Computed values

At the r2SCAN level, orthorhombic BaCa(O2)2 (Pca2_1) shows an E_form of -2.08 eV atom⁻¹.
According to r2SCAN, Ni5CdB4 (C2/m) has a K0 of 201 GPa.
According to r2SCAN, a neutral O-site vacancy in double perovskite Sr2SmSbO6 (O-rich) has a formation energy E_f of 4.81 eV.
According to PBEsol, ScTiGe (P4/nmm) has a V/N of 18.0 Å³ per atom.
According to HSE06, triclinic Sn4B2O11 (P-1) has a calculated direct band gap of 3.15 eV and a calculated energy gap including spin-orbit interaction of 3.03 eV.
As measured, BaTiO3 (P4mm) has a formation enthalpy of -1659.8 kJ/mol, or -3.4405 eV/atom (298 K). At the HSE06 level, orthorhombic BaTiO3 (Amm2) shows an E_form of -3.23 eV atom⁻¹.
At the HSE06 level, monoclinic Cu2Ga2TeSe3 (C2) shows a calculated band gap Eg of 1.30 eV.
At the HSE06 level, cubic Mg13Co3O16 (Pm-3m) shows a largest atom-resolved magnetic moment of 2.61 μ_B, a μ_0M_s of 0.00 T and an energy change from FM to the most stable non-FM ordering of -32 meV per magnetic atom.